Computed values

## one W atom on free-standing pristine monolayer 1T-TiS2, at the transition state for passing through
r2SCAN+rVV10 results
E_def(sheet): 5.19 eV

## lone Ta atom on a substrate-free pristine 1H-WSe2 single layer, saddle-point geometry for through-sheet diffusion
r2SCAN+rVV10 results
remark: the highest hop lies on one face, not in the crossing
E_def(sheet): 1.13 eV

## one Ta atom on unsupported monolayer h-BN with a four-atom pore (one B and its three neighbours missing), saddle-point geometry for through-sheet diffusion
r2SCAN+rVV10 results
E_def(sheet): 0.10 eV

## one Na atom on free-standing monolayer 1H-MoSe2 with two neighbouring empty Se columns, at the transition state for passing through
r2SCAN+rVV10 results
E_def(sheet): 0.89 eV

## one Cs atom on free-standing monolayer h-BN with a four-atom hole (one N and its three neighbours), at the transition state for passing through
r2SCAN+rVV10 results
E_def(sheet): 0.61 eV

## Ag adatom on a free-standing GaS monolayer containing a single top-layer S vacancy, saddle-point geometry for through-sheet diffusion
r2SCAN+rVV10 results
E_def(sheet): 3.28 eV

## one Ga atom on free-standing single-layer h-BN with a tetravacancy (one N and its three neighbours) where O replaces each of the 6 rim atoms, saddle-point geometry for through-sheet diffusion
r2SCAN+rVV10 results
E_def(sheet): 0.06 eV

## single Cr atom on freestanding 1T-PtSe2 monolayer with one Se vacancy in the top Se layer, saddle-point geometry for through-sheet diffusion
r2SCAN+rVV10 results
E_def(sheet): 1.03 eV